Calculated properties

crystal, space group, system, method, remark, highest Γ-point phonon frequency [cm-1]
LiSmS2, R-3m, +1.12% shear strain between [0001] and [11-20], SevenNet-0 (machine-learned potential), without LO-TO splitting, 269
Ti₃Mg₅, Pmmm, -, MACE-MPA-0 (machine-learned potential), without LO-TO splitting, 267
Sn₂SeTe, Pmm2, -, DFT-PBEsol, without LO-TO splitting, 96
Cu₂PbCl₆, R3, -, HSE06+D3(BJ), without LO-TO splitting, 287